Calculated properties

| Formula | Space group | System | Functional | Result |
|---|---|---|---|---|
| LiMg3Pt2 | Pn-3m | - | r²SCAN+rVV10 | net moment 0.00 μB/atom |
| Hg2MoTe2O8 | P-1 | - | DFT-r2SCAN | density 5.96 g/cm³; energy above competing phases 33 meV/atom; cohesive energy 3.80 eV/atom |
| yttrium selenide (Y6Se5) | No. 12 | wavelength: 633, thickness: 10 | DFT-PBEsol | least plasma energy over polarisations 2.51 eV; reflectance at 633 nm 62 %; plasmonic quality −ε1/ε2 at 633 nm 0.83; lightness L* 78; redness a* 0.00; yellowness b* 17 |
| palladium hydride (PdH) | No. 156 | - | PBEsol with the coupling to phonons | Sommerfeld coefficient γ 1.68 mJ/(mol K²) |